First-principles data

Sr3Cr2O8 (R-3m), +0.75% uniaxial strain along [0001]
functional: PBEsol
DOS within ~0.4 eV of EF: 0.382 states/eV per atom
spin polarization near the Fermi level: 97.78 %
strain energy Es: 0.342 meV atom⁻¹
uniaxial stress (tension positive): 1.151 GPa

Ag5 Al4 (P63/mcm, No. 193)
functional: SCAN+rVV10
DOS within ~0.4 eV of EF: 0.289 states/eV per atom

Mo1 Ta2 W9 (P-3m1, No. 164)
functional: r²SCAN
DOS within ~0.4 eV of EF: 0.364 states/eV per atom

Mg2Ge3ZnS6 (P2/m)
functional: PBEsol
DOS within ~0.4 eV of EF: 0.057 states/eV per atom

Ni1 Se2 (Pbca, No. 61)
functional: OFR2
DOS within ~0.4 eV of EF: 0.668 states/eV per atom

N6 Nb1 Ti1 Zr4 (Amm2, No. 38)
functional: r²SCAN
DOS within ~0.4 eV of EF: 0.335 states/eV per atom

C10H4Bi2S2 (P21/c, No. 14), +2% (001) biaxial strain, out-of-plane dimension fixed
functional: PBEsol+D3(BJ)
DOS within ~0.4 eV of EF: 0.105 states/eV per atom

S7 Sn3 Te1 Zr1 (P3m1, No. 156), uniaxially strained by -0.8% along [1-100]
functional: HSE06
DOS within ~0.4 eV of EF: 0.122 states/eV per atom

ScRhGa (Pnma)
functional: v2-sregTM
DOS within ~0.4 eV of EF: 0.632 states/eV per atom

Au4 Bi1 Sb1 Sn2 (Fmmm, No. 69)
functional: LDA
DOS within ~0.4 eV of EF: 0.460 states/eV per atom

ScAg2O4 (I41/a)
functional: PBEsol
remark: doubtful: a missing or small moment may come from starting with too little spin, or none
DOS within ~0.4 eV of EF: 0.502 states/eV per atom

Hf1 S1 Te7 Zr3 (P3m1, No. 156), under biaxial strain of +1.6% in the (0001) plane
functional: optB88-vdW
DOS within ~0.4 eV of EF: 0.315 states/eV per atom